When a surface Ti atom (bonded to 5 O, and to O of the adsorbate; 0.7 Å below the adsorbate-free surface's top heavy atom) beside intact adsorbed SiMe3(OMe) on bare anatase TiO2(101) (coverage 0.86 per nm²) is calculated with HSE06 ΔSCF on r2SCAN+rVV10 geometries (remark: its lab check passed, but had no case like this; its calibration, in a metal, may not carry over; less sure, as electrons probably drifted into a level that the hole pulls down; less sure for a transition metal in a compound), the EB(Ti 2p3/2) (adsorbate-free surface E_vac = 0, calibrated to one experimental line) is 463.73 eV.
When a surface Ti atom (bonded to 5 N, and to O of the adsorbate; 0.1 Å below the adsorbate-free surface's top heavy atom; one of 4 alike) beside the adsorbed product of the step CCTBA → CO* + C11H10Co2O5* (CCTBA dissociates at its Co-C bond) on bare, unpassivated (100) TiN (adsorbed at an areal density of 0.86/nm²) is calculated with r2SCAN ΔSCF on r2SCAN+rVV10 geometries (remark: its lab check passed, but had no case like this; its calibration, in a metal, may not carry over; the product may have lower forms), the EB(Ti 2p3/2) (EF = 0, calibrated to one experimental line) is 455.01 eV.